Computed values

Q: What does B2GP-PLYP-D3(BJ)//ωB97X-D3(BJ) give for the dissociative attachment process e + MoOBr → O + MoBr⁻ in the gas phase (remark: not checked against measurements)?
A: The minimum energy thermochemically required for the reaction at 0 K is 5.15 eV.

Q: What does a collision-limit estimate on ωB97M(2)//PBE0-D3(BJ) give for the gas-phase reaction GeH3(NHtBu) → GeH3 + NHtBu (remark: not checked against measurements)?
A: The common logarithm of an upper bound on the high-pressure-limit rate constant in s⁻¹ at 200 °C is -17.6, the common logarithm of an upper bound on the high-pressure-limit rate constant in s⁻¹ at 300 °C is -11.3 and the common logarithm of an upper bound on the high-pressure-limit rate constant in s⁻¹ at 400 °C is -6.8.

Task: estimate the B2GP-PLYP-D3(BJ)//ωB97X-D3(BJ) result for gaseous Co(allyl)(CO)3 (name: (allyl)tricarbonylcobalt) (remark: not checked against measurements; the double hybrid and the other functionals disagree; spin-contaminated).
Answer: vertical ionization energy 9.09 eV, adiabatic ionization energy 8.72 eV and adiabatic EA (anion rearranges during geometry optimization) -1.00 eV

Q: What does PBEsol give for SrTiO3 (perovskite, 8 f.u. cell, 2 La in place of Sr, 2 Sc in place of Ti) (unstressed Cc phase, one quasi-random configuration, a ≤ b ≤ c in the pseudocubic frame) (remark: the same calculation in PBEsol on the r2SCAN+rVV10 structure missed its lab check; its symmetry isn't settled)?
A: The aa component of the electronic dielectric tensor is 5.64, the electronic dielectric constant ε∞ along b is 5.64 and the optical dielectric constant along the c axis is 5.64.

Task: estimate the RPBE on rescaled r²SCAN geometries result for the substitutional-interstitial W-B pair (W on the Cu site) in cubic Cu (Fm-3m) (supercell with 108 lattice sites) (remark: not checked against measurements; the lone B has another site of nearly the same energy; only an order of magnitude, with no vibrational entropy).
Answer: common logarithm of the equilibrium pair formation constant at 100 °C (pairs over the product of unbound solutes, each normalised per host atom, at infinite dilution) 9.8 and common logarithm of the equilibrium pair formation constant at 400 °C (pairs over the product of unbound solutes, each normalised per host atom, at infinite dilution) 5.8

Task: estimate the r²SCAN+rVV10 result for the reaction O-H* + PH3 → O-PH2* + H2 on amorphous HfO2 with 6.7 OH per nm² (1.19 nm² cell) (remark: this method missed its lab check on barriers; a lower path may exist; one patch of a glass that a learned potential made).
Answer: ΔE‡ (from the adsorbed state) 2.45 eV and TS energy relative to separated reactants 1.86 eV

Task: estimate the DD-PBE0 on r²SCAN+rVV10 geometries result for Be-alloyed rock-salt MgO containing 4 Be in place of Mg per 16 formula units (coherent (001) epilayer on VN, single SQS cell with P1 symmetry) (remark: not checked against measurements).
Answer: calculated VBM–CBM gap 8.03 eV

Q: What does rev-vdW-DF2 give for the band of the wag of NH2 bonded to two Si (one mode per cell) at the reacting site before the step N-MoF5* + NH3 → N-MoF4(NH2)* + HF (earlier: MoF6 binds at N-H and loses F as HF; one surface proton had also moved) on β-Si3N4(0001) with 6.0 NH2 and 6.0 NH per nm² (1.5 nm² cell) (remark: not checked against measurements)?
A: The per-cell infrared absorption intensity for light polarized normal to the surface is 10 km/mol.

Q: What does LAK on r²SCAN geometries give for an In atom (bonded to 6 O; to 5 O without the defect; 3.17 Å from the defect) at interstitial H (charge -1; as H on metal; nearest metals Ga at 1.7 Å, In at 1.9 Å, In at 3.0 Å, Ga at 3.0 Å and In at 3.2 Å) in a-In–Ga–Zn–O with cation ratio In:Ga:Zn = 2:1:2 (remark: such values missed their lab check, which had only other elements; a learned potential made the glass; usually not the lowest form at this charge)?
A: The C_Q(¹¹⁵In) is -240 MHz.

Q: What does rev-vdW-DF2 with HSE06 band edges give for H in an interstitial position in cubic BAs (F-43m) (Δμi = 0 for all elements, relative to the elemental phases) (remark: not checked against measurements)?
A: The defect formation energy at mid-gap is 2.26 eV and the stable charge state q at midgap EF is -1 e.

Q: What does PBEsol at r²SCAN's lattice give for Cu on Zn's site next to interstitial H in wurtzite ZnO (P63mc) (charge 0, Cs symmetry, local vibrational mode: the highest of 4, mainly a stretch of O-H)?
A: The vibrational frequency in the harmonic approximation is 3139 cm^-1.

Task: estimate the r²SCAN-D4//ωB97X-D3(BJ) result for Cl⁻ formation from gaseous AlCl2(NC4H8) by electron-induced ion-pair dissociation, leaving AlCl(NC4H8)⁺ (ligand: pyrrolidino) (remark: not checked against measurements).
Answer: minimum energy thermochemically required for the reaction at 0 K 8.51 eV

Task: estimate the PBE0-D3(BJ)//ωB97X-D3(BJ) result for the gas-phase dissociation Ru(Me-amd)(CO) → Ru(CO) + Me-amd (Me-amd: N,N'-dimethylacetamidinato) (remark: not checked against measurements).
Answer: bond dissociation energy (BDE) at 0 K 3.36 eV

Q: What does RPBE//r²SCAN+rVV10 give for the reaction NH3 → NH2* + H* (dissociative adsorption) on Mo(110) surface, no adsorbates or surface termination groups (A = 1.12 nm² per surface cell) (remark: not checked against measurements)?
A: The adsorption energy before reaction (negative if bound) is -0.67 eV, the E(product) − E(separated reactants) is -1.20 eV and the product energy referenced to the separated reactants, at the energetically preferred site found is -1.32 eV.

Q: What does rev-vdW-DF2 give for atomic chlorine adsorbed as a layer on N/Ti-terminated TiN(100) (in-plane cell area 1.07 nm²) (remark: a forced packing, past saturation)?
A: The work function of the adsorbate-covered surface at 13.0 per nm² is 5.79 eV, the Bader net charge per adsorbed species (mean) at 13.0/nm² is -0.44 e, the work function of the adsorbate-covered surface at 14.9 per nm² is 5.52 eV and the Bader net charge per adsorbed species (mean) at 14.9/nm² is -0.40 e.

Task: estimate the r²SCAN result for C solute at the Σ7(21-30)[0001] STGB in hcp Ru (area per solute atom of 0.61 nm²) (remark: not checked against measurements; the host has moments that may be an artifact).
Answer: surface segregation energy from an interstitial site in bulk Ru, solute at its most stable site on either fracture surface (negative if bound) -1.64 eV